First-principles data

1. a-HfO$_{2}$/a-In$_{2}$O$_{3}$ interface with a nearby oxygen vacancy, 5.4 Å into the amorphous HfO2 from interface 1: r²SCAN (remark: one site in one model; shallow levels aren't counted; a nearby site is lower; a lower state of another sort isn't counted; a lower structure may be missing) stable charge across the gap of amorphous In2O3 2 e